Simulation summary

S in place of Si at the interface of C49-TiSi2(131) on Si(111), 1.3×10¹⁴ per cm²
functional: r2SCAN
remark: a lone dopant may differ; an idealized interface; this method failed its lab check
electron barrier: 0.71 eV
hole barrier: 0.07 eV

TiSi on Si(001), with segregated Se
functional: r2SCAN with HSE06 band edges
remark: this method failed its lab check
electron barrier: 0.35 eV
hole barrier: 0.77 eV

4H-SiC(000$\bar{1}$) contacted by Zr$_{5}$Te$_{4}$
functional: r2SCAN with HSE06 band edges
remark: this method failed its lab check
electron barrier: 1.36 eV
hole barrier: 1.78 eV

TiO2-terminated cubic perovskite-type BaTiO$_{3}$(001)/Rh(111) interface
functional: r2SCAN+rVV10 with HSE06 band edges
electron barrier: 0.30 eV